Calculated properties

Calculations on an O atom (of a hydroxyl; neighbours Ga at 1.94 Å (which has 4 O), Zn at 2.06 Å (4 O); H at 0.972 Å; 0.97 Å from the defect) at interstitial H (charge +1; as a hydroxyl; nearest metals Ga at 2.4 Å, Zn at 2.7 Å, Zn at 2.8 Å, Zn at 2.9 Å and Ga at 3.0 Å) in non-crystalline In–Ga–Zn oxide with [In]:[Ga]:[Zn] = 3:1:1 with LAK with a full core hole on r2SCAN geometries (remark: such values missed their lab check; a learned potential made the glass) yield an O K-edge absorption onset shift relative to the same atom without the defect of 1.74 eV and a ΔE_centroid (O K-edge XAS, relative to the same atom without the defect) of 0.93 eV.
With RPBE//r2SCAN+rVV10, we obtain for the reaction CH3(g) + H* → CH4(g) (abstraction by a radical) at a surface P atom on H-covered GaP(001)-2×2 (one H on each dimer, 1.18 nm² cell) (remark: not checked against measurements) a precursor-state adsorption energy before reaction (negative = bound) of 0.01 eV, a reaction energy ΔE, separated reactants → separated products of -1.41 eV, a reaction energy to the adsorbed product state, referenced to the separated reactants, before desorption of -1.27 eV and a desorption energy of the gaseous product of -0.14 eV.
With HSE06 hybrid DFT, we obtain for a La-on-Hf substitution in monoclinic hafnium oxide (charge +2, spin 3/2, about C1 symmetry, nucleus: O with 3 Hf at 2.09 to 2.24 Å and 1 O at 2.31 Å, 5.25 Å from the atom with the most spin) (remark: a lower, rearranged state exists) an integrated p spin density inside the atomic PAW sphere of 0.352 electrons.
With r2SCAN meta-GGA, we obtain for interstitial O in amorphous In-Ga oxide (In:Ga = 1:1) (at a site where it rests at charge 0 as a peroxide ion, with O bonded to Ga at 1.92 Å, In at 2.27 Å, and O bonded to Ga at 1.91 Å, Ga at 2.05 Å, Fermi level at the conduction band minimum, against ½O2) (remark: a learned potential made the glass; not checked against measurements, and a related check on crystals missed; a single hole may be bound too weakly; one site in one model) a charged-state formation energy (q = -1) of 0.49 eV.
With r2SCAN meta-GGA, we obtain for a Si•(Si₂O) dangling bond near the SiO2/Si0.75Ge0.25(001) interface with the Si0.75Ge0.25 held to the Si in-plane lattice (0.7 Å into the Si0.75Ge0.25 from interface 2, total charge -1, reaction: Si-H + H in a bond of the channel → bare Si + H2) (remark: one path at one site in one model; the bonds that change differ from those named; the same calculation in HSE06 missed its lab check) a forward activation energy of 0.95 eV.
Calculations on a Ga atom (bonded to 5 O; to 4 O without the defect; 3.70 Å from the defect) at an O vacancy holding one H (charge -1; as H on metal; the missing O was bonded to 3 Ga; nearest metals Ga at 1.3 Å, Ga at 1.8 Å, Ga at 2.5 Å, Ga at 3.0 Å and Ga at 3.1 Å) in a-Ga2O3 with r2SCAN meta-GGA (remark: not checked against measurements; a learned potential made the glass; metals trap two of the electrons, and in HSE06 such forms are almost never as stable as charge +1; without the cell's charged background, about 0.2 eV higher per unit of positive charge; with the core hole its sign may differ) yield a Ga 1s binding energy shift without final-state effects, relative to the Ga average in the defect-free film of -0.28 eV and a ΔEB(Ga 1s, initial state) with respect to the same site in the defect-free cell of -0.59 eV.
Calculations on interstitial H in wurtzite AlN in P63mc (net spin 0 μB at charge +1 and 1 μB at charge 0, in a metastable form at charge 0) with r2SCAN meta-GGA (remark: one charge is never the lowest (negative U)) yield an offset ΔQ of the potential energy curve minima for charge states +1 and 0 of 2.60 amu^½ Å and a largest shift in atomic position between the relaxed +1 and 0 charge states of 0.36 Å.
Calculations on aqueous acid attack by H3O⁺ on cluster-modeled low-k organosilicate (Si(OSiH3)2(OH)-CH3) with hydrolytic Si-C bond rupture (3 extra explicit H2O, [etchant] = 1 M, direct, adduct-free alternative to the lowest pathway found) with ωB97M-V/C-PCM//B3LYP-D4 (remark: this method missed its lab check; rough, as a constrained structure stands in for a saddle; probably too high, as the hydronium must stay beside the bond) yield an overall free-energy barrier ΔG‡ (25 °C, largest climb from the reactants or any earlier minimum) of 195.7 kJ/mol.